Simulation summary

With DFT-HSE06, we obtain for RuAl<sub>2</sub> (space group I4/mmm) (-1.5% biaxial strain in the (100) plane) a V/N of 13.3 Å³ per atom.
Calculations on HfS<sub>2</sub> (space group Pnma) with PET-MAD-S 1.6 (machine-learned potential) yield a V/N of 17.5 Å³ per atom.
With PBE+U, we obtain for Co<sub>5</sub>NiO<sub>8</sub> (space group R3m) a V/N of 9.6 Å³ per atom.
With PET-OMat-S (machine-learned potential), we obtain for AuCu<sub>2</sub>GaS<sub>4</sub> (space group I-42m) (+2% biaxial strain in the (001) plane) a V/N of 19.7 Å³ per atom.
With DFT-PBEsol, we obtain for Cr2HfVN4 (space group R3m) a V/N of 9.2 Å³ per atom.
With rVV10, we obtain for C<sub>18</sub>H<sub>12</sub>N<sub>2</sub>O<sub>2</sub> (space group C2) (at 2 GPa) a V/N of 8.8 Å³ per atom.
Calculations on Sn5STe4 (space group R-3m) (at 2 GPa) with DFT-r2SCAN yield a V/N of 29.4 Å³ per atom.
With DFT-PBEsol, we obtain for CaMn<sub>2</sub>As<sub>2</sub> (space group P4/nmm) (remark: not the ground state) a V/N of 17.7 Å³ per atom.